r²SCAN run on B2O3-II finished: calculated band-gap energy = 9.36 eV [observed: B2O3 (α, hexagonal, P3121): band gap = 9.0 eV]
r²SCAN run on TlAg3O3 (P-62m, no. 189) finished: calculated band-gap energy = 0.00 eV